{"compound": "ScPt2Si", "space_group": "Cmcm", "system": "(010) slab, film 14.6 angstroms in thickness", "method": "DFT-r2SCAN", "work function [eV]": 3.63}
{"compound": "Co3Ni4", "space_group": "I4/mmm", "method": "DFT-PBEsol", "formation energy per atom [eV/atom]": -0.01}
{"compound": "Bi2Se2ICl", "space_group": "Pmn21", "method": "DFT-PBEsol", "reciprocal of the direction-averaged inverse hole effective mass [mₑ]": 1.010}
{"compound": "Ti2Pd2Ag", "space_group": "P4/mbm", "system": "(100) slab, film 14.8 angstroms in thickness", "method": "DFT-HSE06", "N(E) within ~0.2 eV of EF [states/eV per atom]": 0.613}
{"compound": "Ta15Ru", "space_group": "Pm-3m", "system": "neutral vacant Ta site (Va_Ta) (site 1 of 4), 32 atoms per supercell", "method": "r2SCAN+D3(BJ)", "N(E) within ~0.4 eV of EF [states/eV per atom]": 1.030}
{"compound": "NaLi2Nb3Rh3In3", "space_group": "Imm2", "method": "DFT-PBEsol", "remark": "doubtful", "⟨ε∞⟩": 27.81, "n∞ (orientational average)": 5.273}
{"compound": "SrCaZn2Si2", "space_group": "P-3m1", "system": "neutral Si vacancy, 24-atom cell", "method": "r2SCAN+SOC", "N(E) within ~0.4 eV of EF [states/eV per atom]": 0.356}
{"compound": "Rb2LaOsO6", "space_group": "Fm-3m", "system": "substitutional Ba impurity at the La site (Ba_La), 1 in every 4 substituted", "method": "DFT-HSE06", "N(E) within ~0.4 eV of EF [states/eV per atom]": 0.238}